* Ga4Ir5Ta (P4/mmm): DFT (r2SCAN) Ga 4p PDOS per atom integrated over occupied states 2.2, centroid of the occupied Ga 4p PDOS (E_F = 0) -5.46 eV
* Tl2YGaBr6 (R3): r2SCAN+rVV10 Ga 4p PDOS per atom integrated over occupied states 0.9, Br 4p PDOS per atom integrated over occupied states 5.4, occupied Br 4p band center relative to the valence band maximum -2.20 eV
* Ni(UO2)2(PO4)2·12H2O (P-1): r2SCAN+U+rVV10 H 1s PDOS per atom integrated over occupied states 0.4, occupied H 1s band center relative to the valence band maximum -6.73 eV, P 3p PDOS per atom integrated over occupied states 1.0, occupied P 3p band center relative to the valence band maximum -5.27 eV, O 2p PDOS per atom integrated over occupied states 4.9, occupied O 2p band center relative to the valence band maximum -3.25 eV
* C10H8Cu3I3N2S (P-1): r2SCAN+rVV10 C 2p PDOS per atom integrated over occupied states 2.5, occupied C 2p band center relative to the valence band maximum -6.47 eV, S 3p PDOS per atom integrated over occupied states 4.4, occupied S 3p band center relative to the valence band maximum -4.38 eV, I 5p PDOS per atom integrated over occupied states 5.5, occupied I 5p band center relative to the valence band maximum -2.69 eV